Simulation summary

am-Ga2O3, Ga atom (bonded to 4 O; 3.98 Å from the defect) at interstitial H (charge -1; as H on metal; nearest metals Ga at 1.6 Å, Ga at 2.2 Å, Ga at 2.5 Å, Ga at 2.6 Å and Ga at 3.2 Å) / r²SCAN (remark: not checked against measurements; a learned potential made the glass; usually not the lowest form at this charge; includes a lasting rearrangement of the glass; without the cell's charged background, about 0.2 eV higher per unit of positive charge; with the core hole its sign may differ) / initial-state Ga 1s core-level binding energy shift relative to the Ga average in the defect-free film -0.08 eV / initial-state Ga 1s core-level binding energy shift relative to the same atom in the defect-free structure -0.47 eV
low-density amorphous InGaZnO4 (5.24 g/cm³), Ga atom (bonded to 4 O; to 5 O without the defect; 2.85 Å from the defect) at an O vacancy holding two H (charge +2; as one H on metal and a hydroxyl; the missing O was bonded to 2 In and 1 Ga; nearest metals Ga at 1.8 Å, In at 2.3 Å, In at 2.4 Å, Ga at 3.2 Å and In at 3.4 Å) / r²SCAN (remark: not checked against measurements; a learned potential made the glass; without the cell's charged background, about 0.2 eV higher per unit of positive charge; with the core hole its sign may differ) / initial-state Ga 1s core-level binding energy shift relative to the Ga average in the defect-free film 0.10 eV / initial-state Ga 1s core-level binding energy shift relative to the same atom in the defect-free structure 0.48 eV
amorphous In-Ga oxide (In:Ga = 1:5), Ga atom (bonded to 5 O; 3.62 Å from the defect) at interstitial H (charge -1; as H on metal; nearest metals Ga at 1.5 Å, Ga at 2.5 Å, In at 2.5 Å, Ga at 3.0 Å and Ga at 3.2 Å) / r²SCAN (remark: not checked against measurements; a learned potential made the glass; usually not the lowest form at this charge; includes a lasting rearrangement of the glass; without the cell's charged background, about 0.2 eV higher per unit of positive charge; with the core hole its sign may differ) / initial-state Ga 1s core-level binding energy shift relative to the Ga average in the defect-free film -0.03 eV / initial-state Ga 1s core-level binding energy shift relative to the same atom in the defect-free structure 0.01 eV
amorphous phase of In-Ga-Zn-O with 1:3:2 cation stoichiometry, Ga atom (bonded to 4 O; 3.77 Å from the defect) at interstitial H (charge -1; as a hydroxyl; nearest metals Zn at 2.5 Å, In at 2.7 Å, Ga at 2.8 Å, In at 2.8 Å and In at 3.0 Å) / r²SCAN (remark: not checked against measurements; a learned potential made the glass; metals trap two of the electrons, and in HSE06 such forms are almost never as stable as charge +1; includes a lasting rearrangement of the glass; without the cell's charged background, about 0.2 eV higher per unit of positive charge; with the core hole its sign may differ) / initial-state Ga 1s core-level binding energy shift relative to the Ga average in the defect-free film -0.17 eV / initial-state Ga 1s core-level binding energy shift relative to the same atom in the defect-free structure -0.05 eV
amorphous ternary oxide containing indium and gallium in a mole ratio of 1 to 1, Ga atom (bonded to 4 O; to 5 O without the defect; 2.34 Å from the defect) at an O vacancy holding two H (charge +2; as one H on metal and a hydroxyl; the missing O was bonded to 1 In and 2 Ga; nearest metals Ga at 1.6 Å, In at 2.1 Å, Ga at 2.7 Å, Ga at 3.0 Å and In at 3.2 Å) / r²SCAN (remark: not checked against measurements; a learned potential made the glass; without the cell's charged background, about 0.2 eV higher per unit of positive charge; with the core hole its sign may differ) / initial-state Ga 1s core-level binding energy shift relative to the Ga average in the defect-free film 0.13 eV / initial-state Ga 1s core-level binding energy shift relative to the same atom in the defect-free structure 0.40 eV
amorphous phase of In-Ga-Zn-O with 2:2:1 cation stoichiometry, Ga atom (bonded to 4 O; 2.32 Å from the defect) at interstitial H (charge +1; as a hydroxyl; nearest metals Ga at 2.3 Å, Ga at 2.4 Å, Ga at 2.6 Å, Zn at 2.7 Å and In at 2.7 Å) / r²SCAN (remark: not checked against measurements; a learned potential made the glass; without the cell's charged background, about 0.2 eV higher per unit of positive charge; with the core hole its sign may differ) / initial-state Ga 1s core-level binding energy shift relative to the Ga average in the defect-free film 0.01 eV / initial-state Ga 1s core-level binding energy shift relative to the same atom in the defect-free structure 0.17 eV
amorphous ternary oxide containing indium and gallium in a mole ratio of 1 to 2, Ga atom (bonded to 4 O and 1 H; to 5 O without the defect; 1.85 Å from the defect) at an O vacancy holding two H (charge +2; as one H on metal and a hydroxyl; the missing O was bonded to 4 Ga; nearest metals Ga at 1.8 Å, Ga at 2.0 Å, Ga at 2.2 Å, Ga at 2.2 Å and Ga at 3.3 Å) / r²SCAN (remark: not checked against measurements; a learned potential made the glass; without the cell's charged background, about 0.2 eV higher per unit of positive charge; with the core hole its sign may differ) / initial-state Ga 1s core-level binding energy shift relative to the Ga average in the defect-free film 0.50 eV / initial-state Ga 1s core-level binding energy shift relative to the same atom in the defect-free structure 0.44 eV
amorphous phase of In-Ga-Zn-O with 1:4:1 cation stoichiometry, Ga atom (bonded to 4 O; 3.54 Å from the defect) at an O vacancy holding one H (charge -1; as H on metal; the missing O was bonded to 3 Ga; nearest metals Ga at 1.5 Å, Ga at 1.6 Å, Ga at 2.1 Å, Ga at 2.7 Å and Ga at 3.4 Å) / r²SCAN (remark: not checked against measurements; a learned potential made the glass; metals trap two of the electrons, and in HSE06 such forms are almost never as stable as charge +1; without the cell's charged background, about 0.2 eV higher per unit of positive charge; with the core hole its sign may differ) / initial-state Ga 1s core-level binding energy shift relative to the Ga average in the defect-free film -0.13 eV / initial-state Ga 1s core-level binding energy shift relative to the same atom in the defect-free structure -0.50 eV
amorphous ternary oxide containing gallium and zinc in a mole ratio of 5 to 1, Ga atom (bonded to 4 O; 3.83 Å from the defect) at an O vacancy holding one H (charge -1; as H on metal; the missing O was bonded to 2 Ga and 1 Zn; nearest metals Ga at 1.2 Å, Ga at 1.8 Å, Zn at 2.5 Å, Ga at 3.3 Å and Ga at 3.3 Å) / r²SCAN (remark: not checked against measurements; a learned potential made the glass; metals trap two of the electrons, and in HSE06 such forms are almost never as stable as charge +1; without the cell's charged background, about 0.2 eV higher per unit of positive charge; with the core hole its sign may differ) / initial-state Ga 1s core-level binding energy shift relative to the Ga average in the defect-free film 0.16 eV / initial-state Ga 1s core-level binding energy shift relative to the same atom in the defect-free structure 0.01 eV